Calculated properties

Calculations on Sr3ErRhO6 in R-3c with r²SCAN shifted to the HSE06 gap (remark: 4f levels left out) yield an onset of direct absorption at 1 per μm of 4.21 eV, a calculated onset above band gap of 0.11 eV, an onset of direct absorption at 10 per μm of 4.35 eV, a direct absorption at 589 nm of 0.00 per μm and an efficiency of an ideal solar cell 0.5 μm thick by direct absorption of 0.0 %.